Simulation summary

Formula & Theory & Remark & ΔETS for permeation (vs. free gas) [eV] & Barrier to pass through the sheet from its physisorption well on the upper side [eV] \\
\hline
one He atom on free-standing monolayer 1T-HfS2 with one S vacancy in the upper face & rev-vdW-DF2 on r²SCAN+rVV10 geometries & r2SCAN+rVV10 missed its lab check on the few such cases measured; partly strain, at r2SCAN+rVV10's lattice constant & 2.22 & 2.25 \\